Calculated properties

A neutral vacancy on the Si sublattice (V<sub>Si</sub>) in tetragonal strontium nickel silicide SrNiSi<sub>3</sub> [I4mm, tetragonal] was studied in r2SCAN, where its energy of a vacancy of the most electronegative element equals 1.08 eV and its change of the net moment by a vacancy equals 0.00 μB.
Within r2SCAN+rVV10, a neutral vacancy on the Cl sublattice (V<sub>Cl</sub>) in trigonal HfBCl [P-3m1, trigonal] is found to have an energy of a vacancy of the most electronegative element of 3.77 eV and a change of the net moment by a vacancy of 0.00 μB.
Within r2SCAN, a neutral Pd vacancy in CsCl-type CaPd [Pm-3m] is found to have an energy of a vacancy of the most electronegative element of 1.09 eV and a change of the net moment by a vacancy of 0.00 μB.